* gaseous SiF3(OSiH3), name: trifluoro(siloxy)silane: G0W0@ωB97X-D3(BJ)//ωB97X-D3(BJ) (remark: not checked against measurements) electron binding energy of occupied level 10, numbered downward from the highest with degenerate levels taken together 21.1 eV, electron binding energy of occupied level 11, numbered downward from the highest with degenerate levels taken together 32.2 eV, electron binding energy of occupied level 12, numbered downward from the highest with degenerate levels taken together 38.0 eV, electron binding energy of occupied level 13, numbered downward from the highest with degenerate levels taken together 38.8 eV
* gaseous PMe2(SMe), name: (methanethiolato)dimethylphosphine: G0W0@ωB97X-D3(BJ)//ωB97X-D3(BJ) (remark: not checked against measurements) electron binding energy of occupied level 10, numbered downward from the highest with degenerate levels taken together 20.6 eV, electron binding energy of occupied level 11, numbered downward from the highest with degenerate levels taken together 22.4 eV, electron binding energy of occupied level 12, numbered downward from the highest with degenerate levels taken together 23.5 eV, electron binding energy of occupied level 13, numbered downward from the highest with degenerate levels taken together 24.5 eV
* gaseous pyrazole: G0W0@ωB97X-D3(BJ)//ωB97X-D3(BJ) (remark: not checked against measurements) electron binding energy of occupied level 10, numbered downward from the highest with degenerate levels taken together 20.2 eV, electron binding energy of occupied level 11, numbered downward from the highest with degenerate levels taken together 24.7 eV, electron binding energy of occupied level 12, numbered downward from the highest with degenerate levels taken together 25.8 eV, electron binding energy of occupied level 13, numbered downward from the highest with degenerate levels taken together 31.9 eV
* gaseous SiH3(tBu), name: (tert-butyl)silane: G0W0@ωB97X-D3(BJ)//ωB97X-D3(BJ) (remark: not checked against measurements) electron binding energy of occupied level 10, numbered downward from the highest with degenerate levels taken together 22.4 eV, electron binding energy of occupied level 11, numbered downward from the highest with degenerate levels taken together 25.4 eV
* gaseous BCl3(NCMe), name: (acetonitrile)trichloroboron: G0W0@ωB97X-D3(BJ)//ωB97X-D3(BJ) (remark: not checked against measurements) electron binding energy of occupied level 10, numbered downward from the highest with degenerate levels taken together 20.5 eV, electron binding energy of occupied level 11, numbered downward from the highest with degenerate levels taken together 24.1 eV, electron binding energy of occupied level 12, numbered downward from the highest with degenerate levels taken together 25.8 eV, electron binding energy of occupied level 13, numbered downward from the highest with degenerate levels taken together 26.6 eV, electron binding energy of occupied level 14, numbered downward from the highest with degenerate levels taken together 31.6 eV
* gaseous CF3CHFCF3, name: 1,1,1,2,3,3,3-heptafluoropropane: G0W0@ωB97X-D3(BJ)//ωB97X-D3(BJ) (remark: not checked against measurements) electron binding energy of occupied level 10, numbered downward from the highest with degenerate levels taken together 20.8 eV, electron binding energy of occupied level 11, numbered downward from the highest with degenerate levels taken together 21.3 eV, electron binding energy of occupied level 12, numbered downward from the highest with degenerate levels taken together 21.5 eV, electron binding energy of occupied level 13, numbered downward from the highest with degenerate levels taken together 23.3 eV, electron binding energy of occupied level 14, numbered downward from the highest with degenerate levels taken together 24.6 eV, electron binding energy of occupied level 15, numbered downward from the highest with degenerate levels taken together 27.2 eV